Calculated properties

crystal; symmetry; system; theory; electron affinity [eV]; expt.
half-Heusler PtYSb; -; (311) slab, Y-terminated, with Sb beneath, from the bulk band edges; r2SCAN; 2.28; -
Ga2Cu2SeS3; C2, monoclinic; (11-1) slab, Cu-terminated, with GaS2 beneath, from the bulk band edges; r2SCAN; 4.19; -
ZnCd7Te8; F-43m, cubic; (210) slab, terminated by Te (out of 3 Te), with Te beneath, from the bulk band edges; r2SCAN+rVV10; 4.69; -
BeCu2SiTe4; I-42m, tetragonal; (001) slab, terminated by a half layer of Cu, with 2 Te beneath, from the bulk band edges; HSE06; 3.74; -
Al3InSb4; P-43m, cubic; (210) slab, Sb-terminated, with 2 Al beneath, from the bulk band edges; HSE06; 3.40; -
scheelite NbLaO4; -; (101) slab, LaO-terminated, with O beneath, from the bulk band edges; r2SCAN; 0.93; -
VAg3Se3S; R3m, rhombohedral; (02-21) slab, terminated by 3 Ag, with Se beneath, from the bulk band edges; HSE06; 4.89; -
4H-SnSe2; -; (0001) slab, Se-terminated, with Sn beneath, from the bulk band edges; r2SCAN+rVV10; 5.51; SnSe2 (P-3m1): electron affinity 5.18 eV (n-type)
CaZn2P2O8; P-1, triclinic; (010) slab, O-terminated, with Zn beneath, from the bulk band edges; r2SCAN; 2.88; -
SnBe2SiAs4; I-4, tetragonal; (110) slab, As-terminated, with BeSi beneath, from the bulk band edges; r2SCAN; 4.35; -
sillimanite-type LiZnSO4F; -; (101) slab, terminated by O (out of S2O2), with SF (out of SOF) and O beneath, from the bulk band edges; HSE06; 2.99; -
TaInSr2O6; C2/m, monoclinic; (11-1) slab, terminated by Sr0.5O0.5 (out of Sr2O2), with O beneath, from the bulk band edges; r2SCAN; 0.66; -
MnZrB2O6; R-3, rhombohedral; (01-12) slab, terminated by a half layer of O, with a half layer of B2O2, a half layer of O and MnZr beneath, from the bulk band edges; HSE06; 2.83; -
ZnS; P63mc, hexagonal; (10-10) slab, Zn5S5-terminated, with Zn6S6 beneath, from the bulk band edges; r2SCAN; 3.83; ZnS (phase not stated): electron affinity 3.8 eV
NbCuO3F; P-1, triclinic; (001) slab, O-terminated, with F beneath, from the bulk band edges; r2SCAN; 6.54; -
RuMgLa2O6; R-3, rhombohedral; (10-11) slab, O-terminated, with LaO, O and Ru beneath, from the bulk band edges; HSE06; 2.14; -